DFT results

- Li7Sn3 (#11): r2SCAN calculated band gap 0.00 eV